mBEEF gives the neutral point defect $\mathrm{N_{i}}$ in Ag$_3$Au [I4/mmm] (32-atom cell, Au-rich growth conditions) (remark: doubtful: it includes the strain energy of another functional's geometry) a formation energy E$_f$ of 3.81 eV.
r2SCAN meta-GGA gives Ti2Co3Ge [P63/mmc] a density of states within about 0.4 eV of the Fermi energy of 1.038 states/eV per atom.
HSE06+D3(BJ) predicts that Bi$_4$As$_2$S$_3$ [P-3m1] has a computed largest gap near E$_F$ of 0.932 eV and a computed HOMO-LUMO gap of 0.932 eV.
r2SCAN meta-GGA predicts that B3AlSb3As [Pmm2] has a length of lattice vector a of 3.770 Å, a b-axis length of 3.785 Å, a c of 10.91 Å, a density ρ of 5.326 g/cm^3, an avg. NN distance r$_{NN}$ of 2.285 Å and an average distance between Al and its 4 nearest neighbours of 2.501 Å.
SOGGA gives the (010) surface of Pd5CuGa6 [Cmmm] (19.5 Å film) a density of states within about 0.2 eV of the Fermi energy of 0.324 states/eV per atom.
r2SCAN meta-GGA gives Co$_7$Ti$_4$Ge$_6$ [Im-3m] a length of lattice vector a of 7.591 Å.
HSE06 hybrid DFT predicts that Ga$_7$As$_6$Sb [Cm] has a computed largest gap near E$_F$ of 0.439 eV and a computed HOMO-LUMO gap of 0.439 eV.
PBEsol+SOC predicts that AlPtHf [P-62m] (remark: doubtful: the cells may differ in a second way, such as a distortion that only some of them made, so their differences needn't come from the stated change) has a density of states within about 0.4 eV of the Fermi energy of 0.354 states/eV per atom.